Simulation summary

| Compound | Case | Theory | Remark | Result |
|---|---|---|---|---|
| SiBr2CH3(ads) on TiSi(210) (Si-term., b < c < a) | - | optB88-vdW//rev-vdW-DF2 | the same calculation in rev-vdW-DF2 missed its lab check | formation energy (against CH4(g), SiH4(g), HBr(g) and H2(g)) -3.18 eV |
| interstitial molecular O2 in amorphous indium gallium oxide (In:Ga = 1:1) | mean over sites beside voids, Fermi level at the conduction band minimum, against O2 gas | HISS | a learned potential made the glass; not checked against measurements, and a related check on crystals missed; without dispersion | formation energy (charge 0) 1.18 eV; formation energy (charge -1) 0.02 eV; formation energy (charge -2) -0.86 eV |
| CHC adsorbed on Ru(0001) precovered with 9.8 O per nm² | 1.02 nm² cell | rev-vdW-DF2 | this method missed its lab check on clean surfaces | formation energy (against CH4(g) and H2(g)) 3.14 eV; change in adsorption energy from the clean surface (positive if weaker) 1.30 eV |
| SiHI2 on the Mo/Si-terminated (110) surface of tetragonal MoSi2 | - | r²SCAN+rVV10//rev-vdW-DF2 | the same calculation in rev-vdW-DF2 missed its lab check; some starts fell apart, so it may be short-lived | formation energy (against HI(g), SiH4(g) and H2(g)) -3.90 eV |
| PF2 adsorbed on Pt(111) | - | r²SCAN+rVV10//rev-vdW-DF2 | the same calculation in rev-vdW-DF2 missed its lab check | formation energy (against HF(g), PH3(g) and H2(g)) -3.38 eV |
| V_O defect in the interface region of a-HfO2 on a-InGaZnO4 | 5.6 Å into the amorphous HfO2 from interface 2, at a site bonded to 3 Hf, Fermi level at the VBM of amorphous InGaZnO4, against O2 molecules | DFT-HSE06 | one site in one model; the defect moves or rebonds away from this site; a lower structure may be missing; not checked against measurements | formation energy (charge +2) -3.40 eV |
| one F atom replacing one O atom in amorphous In-Ga-Zn oxide (In:Ga:Zn atomic ratio 2:1:3) | at an O site originally bonded to Zn at 1.85 Å, Zn at 2.10 Å, In at 2.15 Å, Fermi level at the conduction band minimum, against ½F2 and ½O2 | HISS | a learned potential made the glass; not checked against measurements; one site in one model; includes a lasting rearrangement of the glass | formation energy (charge -1) 0.17 eV |
| CH2NC adsorbed on Al/Rh-terminated RhAl(110) | - | r²SCAN+rVV10//rev-vdW-DF2 | the same calculation in rev-vdW-DF2 missed its lab check | formation energy (against CH4(g), NH3(g) and H2(g)) 3.94 eV |
| interstitial O in amorphous Ga-Zn oxide (Ga:Zn = 2:1) | at a site where it rests at charge 0 as a peroxide ion, with O bonded to Ga at 1.86 Å, Ga at 1.92 Å, and O bonded to Ga at 2.04 Å, Zn at 2.11 Å, Fermi level at the conduction band minimum, against ½O2 | DD-PBE0 | a learned potential made the glass; not checked against measurements, and a related check on crystals missed; one site in one model | formation energy (charge 0) 1.15 eV; formation energy (charge -2) -3.56 eV |
| substitutional F at the O site in low-density amorphous InGaZnO4 (ρ = 5.53 g/cm³) | at an O site originally bonded to Zn at 1.82 Å, Ga at 1.90 Å, In at 2.21 Å, In at 2.49 Å, Fermi level at the conduction band minimum, against ½F2 and ½O2 | HISS | a learned potential made the glass; not checked against measurements; one site in one model | formation energy (charge +1) 0.36 eV |
| Ir(acac) adsorbed on Ir(111) | acac: acetylacetonate | RPBE//rev-vdW-DF2 | the same calculation in rev-vdW-DF2 missed its lab check | formation energy (against Ir(s), CH4(g), H2O(g) and H2(g)) 7.63 eV |
| TiNF3 adsorbed on N/Ti-terminated TiN(100) | - | rev-vdW-DF2 | this method missed its lab check | formation energy (against Ti(s), HF(g), NH3(g) and H2(g)) -6.63 eV |
| Rh(111) with adsorbed CH3CNHC | - | optB88-vdW//rev-vdW-DF2 | the same calculation in rev-vdW-DF2 missed its lab check | formation energy (against CH4(g), NH3(g) and H2(g)) 3.18 eV |
| an interstitial O2 molecule in amorphous In-Ga-Zn oxide (In:Ga:Zn = 1:3:6) | at a site beside a void where it rests at charge 0 as a triplet O2 molecule, with O bonded to no metal, and O bonded to no metal, Fermi level at the conduction band minimum, against O2 gas | HISS | a learned potential made the glass; not checked against measurements, and a related check on crystals missed; without dispersion; one site in one model | formation energy (charge 0) 0.95 eV |
| Mo(110) with adsorbed CH2CHCHCH | - | r²SCAN+rVV10//rev-vdW-DF2 | the same calculation in rev-vdW-DF2 missed its lab check | formation energy (against CH4(g) and H2(g)) 2.41 eV |
| interstitial-type H defect near the interface of an orthorhombic Hf0.5Zr0.5O2(100) layer on non-crystalline SiO2 | 0.9 Å into the amorphous SiO2 from interface 1, bonded to 1 O at charge +1, bonded to 1 Si at charge -1, Fermi level at the VBM of orthorhombic Hf0.5Zr0.5O2, against H2 molecules | HISS | one site in one model; not checked against measurements | formation energy (charge +1) -4.46 eV; formation energy (charge -1) 5.01 eV |